Simulation summary

trimethylsilylated α-cristobalite SiO2(101) (2.4 OSiMe3/nm², 2.4 OH/nm²), C atom (in a molecule with no bond to the surface; bonded to 3 H and N; C-N 1.46 Å) of intact adsorbed Sn(NMe2)4, coverage 0.61 per nm² by HSE06 ΔSCF on r²SCAN+rVV10 geometries (remark: not checked against measurements; one of several forms of this termination; at best metastable, as a reacted form is lower) → core-level C 1s binding-energy shift (relative to C bonded to 3 H and N in gaseous Sn(NMe2)4) -1.22 eV
amine-functionalized monoclinic HfO2(001) bearing 3.8 bridging NH2 and 3.8 bridging OH groups per square nanometer, C atom (bonded to 3 H and O) of intact adsorbed MeOH, coverage 0.95 per nm² by r²SCAN ΔSCF on r²SCAN+rVV10 geometries (remark: not checked against measurements; the surface is metastable, as it has a lower form) → core-level C 1s binding-energy shift (relative to C bonded to 3 H and O in gaseous MeOH) -0.69 eV, initial-state part of the C 1s shift (relative to C bonded to 3 H and O in gaseous MeOH) 0.72 eV, final-state (screening) part of the C 1s shift (relative to C bonded to 3 H and O in gaseous MeOH) -1.41 eV
hydroxylated (1-102)-oriented α-Al2O3 slab with 4.1 singly coordinated and 4.1 bridging OH groups per nm², C atom (bonded to 3 H and C; 1.6 Å above the adsorbate-free surface's top heavy atom) of intact adsorbed acetylacetone (enol), coverage 0.82 per nm² by r²SCAN ΔSCF on r²SCAN+rVV10 geometries (remark: not checked against measurements; at best metastable, as a reacted form is lower) → core-level C 1s binding-energy shift (relative to C bonded to 3 H and C in gaseous Hacac, 1.49 Å from its heavy neighbour) -1.04 eV, initial-state part of the C 1s shift (relative to C bonded to 3 H and C in gaseous Hacac, 1.49 Å from its heavy neighbour) 0.03 eV, final-state (screening) part of the C 1s shift (relative to C bonded to 3 H and C in gaseous Hacac, 1.49 Å from its heavy neighbour) -1.07 eV
uncovered (0001) face of ruthenium, C atom (bonded to H, 2 C and Pt) of intact adsorbed Pt(MeCp)Me3, coverage 0.99 per nm² by PBEsol ΔSCF on r²SCAN+rVV10 geometries (remark: not checked against measurements; partly dissociated, with a bond stretched by over 18%; at best metastable, as a reacted form is lower) → core-level C 1s binding-energy shift (relative to C bonded to H, 2 C and Pt in gaseous Pt(MeCp)Me3, 1.41, 1.43 and 2.33 Å from its heavy neighbours, after adding the adsorbate-free surface's work function) -1.21 eV